DFT results

GaSc4Al2N7 [I4mm, No. 107] ((110) plane strained biaxially by +1.5%) was studied in PET-MAD-S 1.6+D3(BJ) (machine-learned potential), where its volume equals 10 Å³ per atom.
Pb3C2Ge [P3m1, No. 156] (uniaxially strained by +1.5% along [0001]) was studied in PBE, where its volume equals 24 Å³ per atom.
Within PET-MAD-S 1.6 (machine-learned potential), Pb3HfZr2S9 [Cmmm, No. 65] is found to have a volume of 25 Å³ per atom.
V2Co21B6 [Fm-3m, No. 225] was studied in PBE, where its volume equals 10 Å³ per atom.
TiTaW2Mo4 [P4/mmm, No. 123] ((001) plane strained biaxially by +2.25%) was studied in PET-OMAD-S (machine-learned potential), where its volume equals 16 Å³ per atom.
Within PBEsol, KBaInP2 [P-4m2, No. 115] is found to have a volume of 38 Å³ per atom.
Within PET-OMat-S (machine-learned potential), Cd3ZnTe2Se2 [Cmm2, No. 35] ((010) plane strained biaxially by -0.5%) is found to have a volume of 31 Å³ per atom.
Ge5Si3 [P3m1, No. 156] (uniaxially strained by -1% along [11-20]) was studied in GFN1-xTB (tight binding), where its volume equals 23 Å³ per atom.
Ni3Sn2Sb2 [Cm] was studied in PET-OMat-S (machine-learned potential), where its volume equals 18 Å³ per atom.
Within MACE-MPA-0+D3(BJ) (machine-learned potential), Ga3Al2AsSb4 [Cm, No. 8] ((001) plane strained biaxially by -1%) is found to have a volume of 27 Å³ per atom.
Within PBEsol, ScInO3 [R3c, No. 161] is found to have a volume of 12 Å³ per atom.
Ba3SnTi2O9 [Cmmm, No. 65] was studied in rigid-ion Morse (force field), where its volume equals 13 Å³ per atom.
Sr2In2AlPb [P3m1, No. 156] (uniaxially strained by +3.6% along [1-100]) was studied in LDA, where its volume equals 28 Å³ per atom.
SrCoOTe [Cmcm] was studied in MACE-MPA-0 (machine-learned potential) (remark: doubtful: it relaxed to a cell whose proportions differ from the given one's by over 8%), where its volume equals 24 Å³ per atom.
GaSc2BN4 [Pmm2, No. 25] was studied in rev-vdW-DF2, where its volume equals 14 Å³ per atom.
Within PET-OMAD-S (machine-learned potential), Li3Al3N2F6 [P-4m2, No. 115] (under an applied pressure of 8 GPa) is found to have a volume of 8 Å³ per atom.
GeSi7 [Cm] (at 0.5 GPa) was studied in PET-MAD-S 1.6 (machine-learned potential), where its volume equals 20 Å³ per atom.
GeSiN2O [Cm, No. 8] (uniaxially strained by +3% along [010]) was studied in PET-OMAD-S+D3(BJ) (machine-learned potential), where its volume equals 13 Å³ per atom.
Within LDA, In2AsSb [P-4m2] is found to have a volume of 31 Å³ per atom.
Within PBEsol, K2MoAgBr6 [Fm-3m, No. 225] is found to have a volume of 30 Å³ per atom.
Within PET-OMat-S (machine-learned potential), In2GaAlAs4 [P3m1, No. 156] is found to have a volume of 27 Å³ per atom.
Ga3PAs2 [P3m1, No. 156] (uniaxially strained by -1% along [1-100]) was studied in GFN1-xTB (tight binding), where its volume equals 23 Å³ per atom.
K2PtC2 [P-3m1, No. 164] was studied in LDA, where its volume equals 22 Å³ per atom.
Within PET-OMAD-S (machine-learned potential), LiLaSb2O7 [I-4m2, No. 119] is found to have a volume of 14 Å³ per atom.